DFT results

Q: What does transition-state theory on RPBE with r2SCAN+rVV10's prefactor give for the Mo monomer on Cu(111) with a quarter of the first-layer atoms replaced by Au (remark: not checked against measurements; the saddle is unconfirmed; the added element's arrangement is assumed)?
A: The surface-diffusion hop rate per path, lowest-barrier direction, 25 °C is 3.1e+09 s⁻¹, the surface-diffusion hop rate per path, lowest-barrier direction, 100 °C is 1.1e+10 s⁻¹ and the surface-diffusion hop rate per path, lowest-barrier direction, 250 °C is 4.7e+10 s⁻¹.

Task: estimate the transition-state theory on RPBE with r2SCAN+rVV10's prefactor result for a single Mo adatom on Mo(110) with 25% of the surface-layer atoms replaced by Au (remark: not checked against measurements; a lower route may have been missed; the adatom is metastable, as it's lower once it enters or rearranges the surface; the added element's arrangement is assumed).
Answer: surface-diffusion hop rate per path, lowest-barrier direction, 25 °C 8.7e-09 s⁻¹, surface-diffusion hop rate per path, lowest-barrier direction, 100 °C 0.00011 s⁻¹, surface-diffusion hop rate per path, lowest-barrier direction, 250 °C 5.6 s⁻¹ and surface-diffusion hop rate per path, lowest-barrier direction, 400 °C 2200 s⁻¹

Task: estimate the transition-state theory on RPBE with PBEsol's prefactor result for one adsorbed Cu atom on a (0001)-oriented Ti substrate compressed by 1.5% along both in-plane directions (remark: not checked against measurements; only a scale, as the barrier is under 3 kT).
Answer: surface-diffusion hop rate per path, lowest-barrier direction, 25 °C 1.2e+12 s⁻¹, surface-diffusion hop rate per path, lowest-barrier direction, 100 °C 1.4e+12 s⁻¹, surface-diffusion hop rate per path, lowest-barrier direction, 250 °C 1.6e+12 s⁻¹ and surface-diffusion hop rate per path, lowest-barrier direction, 400 °C 1.7e+12 s⁻¹

Task: estimate the transition-state theory on r2SCAN+rVV10 result for a single Cu adatom on one layer of pseudomorphic Ag on Ru(0001) (remark: not checked against measurements; the added element's arrangement is assumed; only a scale, as the barrier is under 3 kT).
Answer: surface-diffusion hop rate per path, lowest-barrier direction, 25 °C 1.8e+11 s⁻¹, surface-diffusion hop rate per path, lowest-barrier direction, 100 °C 2.9e+11 s⁻¹, surface-diffusion hop rate per path, lowest-barrier direction, 250 °C 5e+11 s⁻¹ and surface-diffusion hop rate per path, lowest-barrier direction, 400 °C 6.7e+11 s⁻¹